First-principles data

Crystal; Case; Method; Remark; Bader charge of the attacked Hf [e]; Bader charge of the leaving O [e]; Bader charge of the molecule's S [e]; Bader charge of the transferred H [e]
non-crystalline HfSiO4; reaction Hf-O + H2S → Hf-SH + H-O of one molecule with one Hf-O bond, TS, one representative scissile bond (originally 2.02 Å), attacked Hf centre bound to 6 O, leaving-group O bound to 3 Hf at 113° and 147° to the scissile bond; r2SCAN+rVV10; "a learned potential made the glass; other bonds change too; the attacked bond doesn't fully break"; 2.62; -1.28; -0.26; 0.26